amorphous SiO2 with 4.1 OH per nm², bis(cyclopentadienyl)dimethylhafnium adsorbed, 1.45 nm² cell by optB88-vdW//r2SCAN+rVV10 (remark: not checked against measurements; one patch of a glass that a learned potential made; the slab has a lower form) -> molecular adsorption energy (negative if bound) -1.44 eV
amorphous Si3N4 with surface densities of 4.3 NH2 and 4.3 NH per nm², MoO2Cl2 adsorbed on a full inhibitor layer of dichlorodimethylsilane (bound by SiMe2Cl2 + H* → SiC2H6Cl* + HCl; 2.6 per nm²), 1.16 nm² cell by optB88-vdW//r2SCAN+rVV10 (remark: not checked against measurements; one patch of a glass that a learned potential made; the slab has a lower form) -> molecular adsorption energy (negative if bound) -0.77 eV
bare Ru(0001), trimethylaluminium adsorbed on a full inhibitor layer of bis(dimethylamino)dimethylsilane (bound by SiMe2(NMe2)2 → SiC6H17N2* + ½ H2; 1.9 per nm²), 1.57 nm² cell by r2SCAN+rVV10 (remark: not checked against measurements) -> molecular adsorption energy (negative if bound) -1.13 eV
pristine W(110), HfCl4 adsorbed on a full inhibitor layer of butylamine (bound by BuNH2 → C4H10N* + ½ H2; 6.1 per nm²), 1.48 nm² cell by optB88-vdW//r2SCAN+rVV10 (remark: not checked against measurements) -> molecular adsorption energy (negative if bound) -0.46 eV